Lu2FeS4 in Fd-3m by r²SCAN => formation enthalpy -1.77 eV atom⁻¹